DFT results

When the reaction NH3* → NH2* + H* on Ru(0001) precovered with 2.9 tmm per nm² (1.02 nm² cell, tmm: trimethylenemethane) is calculated with r²SCAN+rVV10//rev-vdW-DF2 (remark: not checked against measurements), the reaction energy with each species adsorbed separately is -0.41 eV.
When gaseous CrO2Br (name: bromodioxochromium) is calculated with PBE0-D3(BJ)//ωB97X-D3(BJ) (remark: not checked against measurements), the EA_vert is 3.17 eV, the adiabatic electron affinity E_ea is 3.57 eV and the vertical photodetachment energy of the anion is 3.91 eV.
When interstitial-type O defect near the interface of an orthorhombic HfO2(100) layer on non-crystalline SiO2 (1.3 Å into the amorphous SiO2 from interface 1, bonded to 1 O + 1 Si at charge 0, bonded to 1 Hf + 1 Si at charge -2) is calculated with TASK (remark: one site in one model; shallow levels aren't counted), the favoured charge state with the Fermi level at the valence band edge of orthorhombic HfO2 is 0.00 e and the favored charge state at E_F = E_C of orthorhombic HfO2 is -2 e.
When the reaction Ru(EtCp)(dmpd) → Ru(dmpd)* + EtCp* (Ru(EtCp)(dmpd) = (2,4-dimethylpentadienyl)(ethylcyclopentadienyl)ruthenium) on TiN(100) (clean surface) (1.16 nm² cell) is calculated with r²SCAN+rVV10 (remark: crowded by its periodic images), the q_B(reacting Ru, TS) from Bader charge analysis is 0.36 e.
We ran PBEsol ΔSCF on r²SCAN+rVV10 geometries on a C atom (in CH3S; bonded to 3 H and S) of reacted MeSH (split into CH3S (on Mo) and H (on Mo)) on pristine molybdenum (110) substrate (coverage 0.89 per nm²) (remark: not checked against measurements; other products may be lower) and found that its core-level C 1s binding-energy shift (relative to C bonded to 3 H and S in gaseous MeSH, after adding the adsorbate-free surface's work function) is -1.97 eV.
When the gas-phase ion-pair formation e⁻ + AlMe3(NCMe) → AlMe3⁻ + MeCN⁺ + e⁻ (NCMe: acetonitrile) is calculated with B2GP-PLYP-D3(BJ)//ωB97X-D3(BJ) (remark: not checked against measurements), the thermochemical reaction threshold ΔE(0 K) is 12.92 eV.
When a 4-atom Pd cluster on α-cristobalite SiO2(101) with 4.9 single silanols per nm² (lowest form found, unreacted with the surface) is calculated with r²SCAN+rVV10 (remark: this method missed its lab check; may include a change of the surface itself; this method wrongly makes the bulk metal magnetic), the energy per metal atom referenced to the bulk phase of the metal is 2.12 eV.
When V_O + 2 H near the a-Al2O3/a-InGaZn4O7 interface (6.4 Å into the amorphous InGaZn4O7 from interface 1) is calculated with HSE (remark: one site in one model; the passivant doesn't stay bonded at the defect), the total spin magnetic moment (q = +3) is 1 μ_B and the maximum Hirshfeld spin moment on a single atom (In), charge state +3 is 0.36 μ_B.
When ruthenium substituted for titanium at the (131) twin boundary in C54-structured TiSi2 (one solute atom per 0.73 nm², with a the shortest axis and c the longest) is calculated with r²SCAN (remark: not checked against measurements), the segregation energy at the most stable site, relative to a substitutional site in bulk TiSi2 (negative = favorable segregation) is -0.26 eV.
We ran scalar-relativistic MP2 on an isolated S⁰–W⁰ atom pair (lowest electronic state found, spin-unrestricted) (remark: unlike r2SCAN's) and found that its number of unpaired electrons (n_α − n_β) at r = 0.7 Å is 0.00, its number of unpaired electrons (n_α − n_β) at r = 1.3 Å is 2, its number of unpaired electrons (n_α − n_β) at r = 1.4 Å is 2, its number of unpaired electrons (n_α − n_β) at r = 1.5 Å is 2 and its number of unpaired electrons (n_α − n_β) at r = 1.6 Å is 2.
When Co(tmeda)Cl2 adsorbed on Al/Co-terminated CoAl(110) (tmeda: tetramethylethylenediamine) is calculated with optB88-vdW//rev-vdW-DF2 (remark: the same calculation in rev-vdW-DF2 missed its lab check; some starts fell apart, so it may be short-lived), the adsorption energy E_ads (negative = bound) is -2.04 eV and the formation energy relative to Co(s), CH4(g), NH3(g), HCl(g) and H2(g) is 2.79 eV.
When the Ga self-interstitial (Ga_i) in gallium mononitride (in its lowest form at each charge) is calculated with HSE (remark: not checked against measurements), the relaxation volume in charge state +3 with the Fermi level at the valence band maximum is 15.2 Å3, the relaxation volume for q = +3, E_F at the CBM is 33.5 Å3, the dE_f/dε_∥ ((001) biaxial strain, tension positive, charge state +3, E_F = E_VBM) is -371 meV/% and the strain derivative of the defect formation energy under uniaxial tension along [100], charge state +3, Fermi level at the VBM is -126 meV/%.